Within PBE+SOC, γ-CuTi-type ZrAg is found to have a DOS near E_F (about ±0.2 eV) of 0.563 states/eV per atom and a ⟨v_F⟩ of 4.762 10⁵ m/s.
Bi2CoAlO6 (P4/mmm) was studied in LAK, where its magnetization M equals 0.0 μB per atom.